DFT results

[r2SCAN+rVV10] NH₂/NH-terminated β-Si₃N₄(0001) (6.0 and 6.0 nm⁻², respectively), reaction B-N-H* + AlCl3 → B-N-AlCl2* + HCl (next cycle's ligand exchange; following N-H* + BCl3 → N-BCl2* + HCl and then N-BCl2* + NH3 → N-BCl(NH2)* + HCl and then N-BCl(NH2)* + NH3 → N-B(NH2)2* + HCl; the grafted B is bonded to one NH of the surface), A_cell = 1.50 nm² (remark: charges from the smooth valence density): q_Bader(reacting N) at the TS = -1.82 e, q_Bader(reacting H) at the TS = 0.47 e, q_Bader(reacting Al) at the TS = 2.41 e, q_Bader(reacting Cl) at the TS = -0.69 e
[r2SCAN+rVV10] otherwise clean GaN(101̄0) surface, reaction GaCl3(g) + NH2* → NH(GaCl2)* + HCl(g) (exchange with a surface group; the two bonds swap partners) at a surface Ga atom, neighbouring N site occupied by H, cell area 1.32 nm² (remark: the saddle covers only part of the step): net Bader charge of the reacting N atom at the saddle point = -1.35 e, net Bader charge of the reacting H atom at the saddle point = 0.49 e, net Bader charge of the reacting Ga atom at the saddle point = 1.66 e, net Bader charge of the reacting Cl atom at the saddle point = -0.78 e
[r2SCAN+rVV10] otherwise clean InN(112̄0) surface, reaction OH* → O* + H* (decomposition of an adsorbed fragment; the group's H moves to a surface N atom that is three or more bonds from its site, and its O atom bonds to a surface In atom that is two bonds from its site) at two bonded surface atoms (In-OH and N-H), in-plane supercell area 1.40 nm² (remark: the reference surface relaxed to a lower form): net Bader charge of the reacting N atom at the saddle point = -1.48 e, net Bader charge of the reacting In atom at the saddle point = 1.58 e, net Bader charge of the reacting O atom at the saddle point = -1.21 e, net Bader charge of the reacting H atom at the saddle point = 0.53 e
[r2SCAN+rVV10] otherwise H-covered AlN(0001), reaction GaCl(g) + NH2* → NH(GaHCl)* (insertion in a surface bond) at a surface Al atom, H on three top atoms in four, a neighbouring Al bears H, 1.00 nm² cell (remark: the surface rearranged as it relaxed): net Bader charge of the reacting N atom at the saddle point = -1.76 e, net Bader charge of the reacting H atom at the saddle point = -0.07 e, net Bader charge of the reacting Ga atom at the saddle point = 1.05 e